zincblende Si₀.₅Ge₀.₅, sulfur substitutional on silicon (S_Si), an ordered alloy, charge +1, Td symmetry / PBEsol at r2SCAN's lattice (remark: the cell may be too small) / ⟨d(S–Ge)⟩ (defect S, 4 neighbors, 64-site cell, 1 k-point) 2.511 Å